Formula; System; Method; Remark; Result
amorphous SiO2 slab bearing 1.4 free OH groups per square nanometer; one impact of a neutral 50 eV Ar atom, incident at 55° from the normal, on a line that passes 1.36 Å from O 3.6 Å below the top and 1.60 Å from O 4.2 Å below the top, slab at 0 K, at the moment of the greatest force on the projectile; r2SCAN molecular dynamics; "one trajectory, not a mean; a learned potential made the glass"; "projectile force F_proj 37.9 eV/Å; projectile distance to the closest oxygen atom 1.46 Å; height of the topmost host atom minus that of the projectile 2.76 Å"
monoclinic HfO2; pair made of titanium incorporated on the hafnium sublattice and lutetium incorporated on the hafnium sublattice, charge 0, spin 1/2, about C1 symmetry, nucleus: Ti with 7 O at 1.82 to 2.24 Å, part of the defect, 2.08 Å from the atom with the most spin; HSE06; -; "Voronoi atomic spin population ρ -0.034 electrons; local s-channel spin population (PAW-sphere projection) -0.002 electrons; p contribution to the site's PAW-sphere spin magnetisation -0.003 electrons; integrated d spin density inside the atomic PAW sphere -0.033 electrons"